Task: estimate the r2SCAN on r2SCAN+rVV10 geometries result for a Si atom (bonded to 4 F, and to O of the surface) of intact adsorbed SiF4 on hydroxylated anatase TiO2(001), with 4.7 terminal OH per nm² (coverage 0.78 per nm²) (remark: the real surface's full reconstruction is left out).
Answer: ground-state QTAIM charge of Si 3.27 e, final-state Bader charge of Si, including the core-hole charge 3.55 e and adsorbate Bader electron gain in the core-hole state (overstates charge transfer) 0.31